* PbTiO4 in #65, biaxially strained by +2.4% in the (001) plane, cell otherwise fixed: GGA-PBEsol effective mass of electrons 0.26 m_0
* cubic sodium sulfide, (001) in-plane biaxial strain of +0.8%: RPBE (remark: without LO-TO splitting) highest optical phonon frequency at Γ 193 cm-1